Calculated properties

Task: estimate the DFT-r2SCAN result for Zr4Si2CN [#164] (-1.5% biaxial strain in the (0001) plane).
Answer: calculated band gap 0.00 eV

Q: What does DFT-HSE06 give for AlIn5P4Sb2 [#156] (+0.75% uniaxial strain along [1-100])?
A: The calculated band gap is 0.00 eV.

Q: What does DD-RSH-CAM+SOC give for LaNaOTe [P4/nmm]?
A: The calculated band gap is 3.05 eV.

Task: estimate the DFT-HSE06 result for Co2Al2Si [C2/m].
Answer: calculated band gap 0.00 eV